ordered In<sub>0.4</sub>Al<sub>0.6</sub>As<sub>0.8</sub>Sb<sub>0.2</sub> (R3m) / LDA / calculated band gap E<sub>g</sub> 0.3 eV